Simulation summary

Formula & Symmetry & experiment & Functional & Result \\
\hline
Hg₃As₄O₁₂Cl₂ & R3̄ & - & r2SCAN+rVV10 & E_form -1.09 eV atom⁻¹ \\
MnTaNb₂S₆ & Cmc2₁ & - & r2SCAN+rVV10 & calculated density 5.24 g cm⁻³; energy relative to competing phases 80 meV atom⁻¹; atomization energy per atom 5.63 eV atom⁻¹; density of states at the Fermi level 0.35 per eV per atom \\
wurtzite zinc monoxide & - & cohesive energy 724 kJ/mol (hexagonal, atomization energy at 0 K) & AFQMC on cohesion (with the RPA's size correction) & AFQMC cohesive energy 3.80 eV atom⁻¹; fraction of the cohesive energy due to electron correlation 40 % \\
PmTaBr₈ & P1̄ & - & r2SCAN+rVV10 & mean atomic volume 32.1 A^3/atom \\